Simulation summary

[DFT (PBEsol)] CoCu (P4/nmm, #129), (1 0 0) surface, 7.1 Å thick: work function = 4.80 eV
[HSE06 hybrid DFT] SrMo6PS7 (R-3), far pair: DOS near EF (about ±0.4 eV) = 0.317 states/eV per atom
[BEEF-vdW] BaGa3Al4 (P4/mmm, #123), neutral interstitial hydrogen atom (H_i), 32-atom supercell, elemental reference states (remark: doubtful: it includes the strain energy of another functional's geometry): E_f = 0.66 eV
[r2SCAN meta-GGA] CuMn2InSe4 (I-42m, #121), neutral interstitial oxygen atom (O_i), supercell of 32 atoms: total spin moment ms of the cell = 0.000 μ_B, largest on-site spin moment = 4.259 μ_B